Simulation summary

| Crystal | Symmetry | Method | Remark | Result |
|---|---|---|---|---|
| SrLaVO5 | #14 | r2SCAN | with a line 68% as strong at 341 cm⁻¹ | strongest Raman line above 50 cm⁻¹ 928 cm⁻¹ |
| 3R-CuScO2 | - | r²SCAN+U | - | strongest Raman line above 50 cm⁻¹ 392 cm⁻¹; scattering efficiency of the strongest Raman line above 50 cm⁻¹ 182.0 10⁻⁹ per cm and steradian; scattering efficiency of all the Raman lines above 50 cm⁻¹, longitudinal ones aside 295.7 10⁻⁹ per cm and steradian; share of the strongest Raman line in the spectrum's area 62 %; highest vibration at Γ, without the longitudinal shift 693 cm⁻¹ |
| SrAlGeO3(BO3) | #148 | r2SCAN | with a line 75% as strong at 680 cm⁻¹ | strongest Raman line above 50 cm⁻¹ 436 cm⁻¹ |
| YSiTe3 | #148 | r²SCAN+rVV10 | with a line 78% as strong at 144 cm⁻¹ | strongest Raman line above 50 cm⁻¹ 112 cm⁻¹ |
| InGeSe3 | #148 | r²SCAN+rVV10 | - | strongest Raman line above 50 cm⁻¹ 155 cm⁻¹; scattering efficiency of the strongest Raman line above 50 cm⁻¹ 6145.1 10⁻⁹ per cm and steradian; scattering efficiency of all the Raman lines above 50 cm⁻¹, longitudinal ones aside 12300.5 10⁻⁹ per cm and steradian; share of the strongest Raman line in the spectrum's area 50 %; highest vibration at Γ, without the longitudinal shift 321 cm⁻¹ |
| Cu2BeSiSe4 | #82 | r2SCAN | - | strongest Raman line above 50 cm⁻¹ 217 cm⁻¹; scattering efficiency of the strongest Raman line above 50 cm⁻¹ 5135.7 10⁻⁹ per cm and steradian; scattering efficiency of all the Raman lines above 50 cm⁻¹, longitudinal ones aside 11752.2 10⁻⁹ per cm and steradian; share of the strongest Raman line in the spectrum's area 44 % |
| BaZn2P2 | P-3m1 | r2SCAN | with a line 78% as strong at 137 cm⁻¹ | strongest Raman line above 50 cm⁻¹ 78 cm⁻¹ |
| Zn2In3VO9 | #63 | r2SCAN | - | strongest Raman line above 50 cm⁻¹ 801 cm⁻¹; scattering efficiency of the strongest Raman line above 50 cm⁻¹ 1188.1 10⁻⁹ per cm and steradian; scattering efficiency of all the Raman lines above 50 cm⁻¹, longitudinal ones aside 2029.2 10⁻⁹ per cm and steradian; share of the strongest Raman line in the spectrum's area 59 %; highest vibration at Γ, without the longitudinal shift 802 cm⁻¹ |